Calculated properties

At the r2SCAN ΔSCF on HSE06 geometries level, a Zr atom (bonded to 6 O at 2.00 to 2.73 Å; 1.8 Å from the defect's centre; 1.3 Å into the orthorhombic Hf0.5Zr0.5O2 from the interface) at an O vacancy (charge 0; 0.4 Å into the orthorhombic Hf0.5Zr0.5O2 from the interface) in a stack of orthorhombic-phase (100) Hf0.5Zr0.5O2 on top of a-SiO2 (remark: atoms' shifts narrowly missed their lab check; one small model of the interface; the alloy is an ordered stand-in) shows a core-level Zr 3d binding-energy shift (relative to the mean line inside the orthorhombic Hf0.5Zr0.5O2 without the defect) of -1.67 eV.
According to scalar-relativistic r2SCAN, a single gas-phase pair of neutral F and Kr atoms (lowest electronic state found, positive if the Kr end is positive) has a dipole moment at R = 1.6 Å of 0.93 D, a dipole moment at R = 1.8 Å of 1.74 D, a dipole moment at R = 2 Å of 1.98 D, a dipole moment at R = 2.2 Å of 1.86 D and a dipole moment at R = 2.4 Å of 1.61 D.
At the B2GP-PLYP-D3(BJ)//ωB97X-D3(BJ) level, the gas-phase dissociation GaCl2(StBu) → GaCl(StBu) + Cl (remark: not checked against measurements) shows a 0 K bond dissociation energy of 4.19 eV.
At the LDA on r2SCAN+rVV10 geometries level, a substrate-free ZrO2 film 6 cation layers thick, cut parallel to the (-111) plane of the monoclinic P21/c crystal (bare, doped with 2 N for O and 1 O vacancy per 44 Å² cell, dopants in the outermost cation layer) (remark: not checked against measurements) shows an energy of solution of nitrogen from NH3, releasing H2O of 2.625 eV per N and a doping-induced change in the vacuum level difference (dopant-side surface minus opposite surface) of -0.83 eV.
According to r2SCAN on r2SCAN+rVV10 geometries, the reaction Si-C + HF → Si-F + H-C of one molecule with one Si-C bond in non-crystalline SiCN hydrogenated to 39 at.% H (cell formula Si36N22C28H54) (at one 1.85 Å bond picked as typical, with the attacked Si bonded to 1 H, 1 N and 2 C, and the leaving C to 1 H and 3 Si at angles of 106°, 110° and 116° to the bond) (remark: barely checked against measurements; the glass is a bond-switching model; probably about 0.2 eV too low, to judge by coupled cluster on molecules) has an E_TS (vs. free gas + empty glass) of 1.87 eV and an activation energy relative to the molecule's lowest-energy state next to the bond of 2.44 eV.
At the r2SCAN on r2SCAN+rVV10 geometries level, intact adsorbed AlCl3 on fluorinated MgO(111), with 13.1 bridging F per nm² (coverage 1.09 per nm²) shows a ΔE_vac relative to the adsorbate-free surface of 1.16 eV.
According to DFT-r2SCAN, an In atom (bonded to 5 O; 2.65 Å from the defect) at interstitial H (charge -1; as a hydroxyl; nearest metals In at 2.6 Å, In at 2.7 Å, In at 2.7 Å, Zn at 2.9 Å and Zn at 3.1 Å) in amorphous InZnO_x (In/Zn = 1/1) (remark: such values missed their lab check, which had only other elements; a learned potential made the glass; metals trap two of the electrons, and in HSE06 such forms are almost never as stable as charge +1; includes a lasting rearrangement of the glass; the sign means little, as η is near 1) has an indium-115 quadrupolar coupling C_Q of -211 MHz and an electric field gradient asymmetry parameter of 0.98.
According to DFT-HSE06, the Se(O) defect in alpha-quartz silicon(IV) oxide [P3_221, no. 154] has a nearest-neighbour Se–Si distance, charge state -2 of 2.18 Å and a selenium displacement from the lattice site in the -2 charge state of 0.76 Å.